Simulation summary

Task: estimate the PBEsol result for a neutral carbon interstitial defect in A15 Mo3Al (space group Pm-3n, cubic) (32-atom host supercell).
Answer: D(E) averaged from about 0.4 eV below to about 0.4 eV above EF 0.462 states/eV per atom

Q: What does PBE give for the (0001) surface plane of beta-germanium nitride (4.6-Å-thick slab) (remark: doubtful: it includes the strain energy of another functional's geometry)?
A: The E_surf is 1.97 J m-2.

Task: estimate the PBE+U result for the (0001) surface plane of ilmenite-type magnesium titanate (13.9-Å-thick slab).
Answer: calculated band gap Eg 4.09 eV
In experiments on bulk MgTiO3 (geikielite, R-3), the band gap is 3.7 eV.

Q: What does r2SCAN give for the (110) surface plane of YInN2 (space group P4/mmm, tetragonal) (9.5-Å-thick slab) (remark: doubtful)?
A: The D(E) averaged from about 0.2 eV below to about 0.2 eV above EF is 0.038 states/eV per atom.

Q: What does PBEsol give for a neutral nickel vacancy in C15 CaNi2 (24-atom host supercell)?
A: The mean radial displacement of the defect's first coordination shell (positive outward) is 0.084 Å and the largest displacement of a host atom is 0.114 Å.

Task: estimate the PBEsol result for a neutral silicon vacancy (site 3 of 3) in Sn2Si3C5 (space group R3m, rhombohedral) (30-atom host supercell).
Answer: mean radial displacement of the defect's first coordination shell (positive outward) 0.390 Å and largest displacement of a host atom 0.461 Å

Task: estimate the PBEsol result for TiRuO4 (space group I4_1md, tetragonal).
Answer: D(E) averaged from about 0.4 eV below to about 0.4 eV above EF 0.464 states/eV per atom, polycrystalline shear modulus in the Voigt-Reuss-Hill approximation 97.78 GPa, VRH-averaged elastic modulus E 260.1 GPa, C11 522.4 GPa, C12 51.74 GPa and C13 205.5 GPa

Q: What does PBEsol give for Li (space group Fm-3m)?
A: The a is 4.335 Å, the density is 0.566 g/cc, the mean nearest-neighbour distance is 3.066 Å and the closest atom–atom distance is 3.066 Å.
Measurements on it find a = 4.404 Å (fcc, 78 K) and a density of 0.5445 g/cm³ (ccp, 78 K).

Task: estimate the LDA+U result for the (001) surface of VF2 (space group P42/mnm) (8.2 Å film) (remark: doubtful: it includes the strain energy of another functional's geometry).
Answer: E_surf 1.43 J m-2

Q: What does r2SCAN give for a substitutional scandium impurity at the yttrium site in YB2C2 (space group P4/mbm, tetragonal) (1 out of 8)?
A: The a is 5.328 Å, the cell parameter along the c axis is 3.548 Å, the ⟨d⟩ from the doped site to its 16 NNs is 2.671 Å and the relative change in volume per atom is -1.240 %.

Task: estimate the PBEsol result for a neutral scandium vacancy (site 2 of 2) in Sc4InN5 (space group R-3m, rhombohedral) (30-atom host supercell).
Answer: maximum local spin moment 0.083 μB

Q: What does PBE give for the (11-20) surface plane of CaTlScN2 (space group R3m, rhombohedral) (6.8-Å-thick slab)?
A: The VBM depth below vacuum is 3.68 eV.

Task: estimate the PBEsol result for Mg3TeSe2 (space group Cmc2_1, orthorhombic).
Answer: density 3.499 g/cc, mean nearest-neighbour distance 2.608 Å, a 13.01 Å, lattice parameter b 7.492 Å, cell parameter along the c axis 6.979 Å and average nearest-neighbor distance around Te (CN = 4) 2.783 Å

Q: What does PBE give for the (100) surface plane of PbSbS2Br (space group C2/m, monoclinic) (20.5-Å-thick slab)?
A: The electron affinity (EA) is 4.27 eV.

Task: estimate the HSE06@PBE result for LuGaAl2O6 (space group R3, rhombohedral).
Answer: calculated band gap Eg 6.43 eV

Task: estimate the PBEsol result for the (100) surface of ZrTiO4 (space group C2/m) (18.2 Å film).
Answer: electron affinity (EA) 3.78 eV

Task: estimate the PBEsol result for a substitutional molybdenum impurity at the tantalum site (site 1 of 3) in ZrTa6C7 (space group R-3m, rhombohedral) (16.7% Mo-doped).
Answer: D(E) averaged from about 0.4 eV below to about 0.4 eV above EF 0.329 states/eV per atom

Task: estimate the HSE06 result for Bi2SbAsSeTe5 (space group Pm, monoclinic) (remark: doubtful: the step to a band edge, which was taken from another method's bands, may not hold here).
Answer: calculated band gap Eg 0.32 eV

Q: What does r2SCAN give for a substitutional antimony impurity at the silicon site (site 4 of 4) in Ta3NbSi4C8 (space group P3m1, trigonal) (8.33% Sb-doped)?
A: The a is 3.225 Å, the cell parameter along the c axis is 22.12 Å, the ⟨d⟩ from the doped site to its 4 NNs is 2.146 Å and the relative change in volume per atom is 1.709 %.

Q: What does PBEsol give for the (110) surface plane of Heusler Co2MnSi (space group Fm-3m, cubic) (3.9-Å-thick slab)?
A: The E_surf is 2.48 J m-2.

Task: estimate the HSE06@PBE result for SnGeSb4Te8 (space group Cm, monoclinic) (remark: doubtful: the gap is so narrow that the bands may be crossed or inverted).
Answer: calculated lowest direct bandgap 0.130 eV

Q: What does PBE give for a substitutional niobium impurity at the tantalum site in YTaW4 (space group F-43m, cubic) (1 out of 4) (remark: doubtful: it includes the strain energy of another functional's geometry)?
A: The substitution energy is 0.05 eV.

Q: What does PBE give for the (100) surface plane of ScCuP2 (space group P4/nmm, tetragonal) (5.4-Å-thick slab)?
A: The E_surf is 1.40 J m-2.

Q: What does PBEsol give for ZnMn2Se4 (space group Fd-3m, cubic)?
A: The net magnetic moment μ is 1.06 Bohr magnetons per atom.